{"formula": "Sb4SeS2Te3", "sg": "P1", "xc": "r2SCAN+D3(BJ)", "remark": "doubtful: it includes the strain energy of another functional's geometry", "alloy formation enthalpy from the P1 parent compounds Sb4S3Te3 and Sb4Se3Te3 [meV per atom]": -0.967}
{"formula": "Sb4Se2STe3", "sg": "P1", "xc": "HSE06+D3(BJ)", "remark": "doubtful: it includes the strain energy of another functional's geometry", "alloy formation enthalpy from the P1 parent compounds Sb4S3Te3 and Sb4Se3Te3 [meV per atom]": 1.127}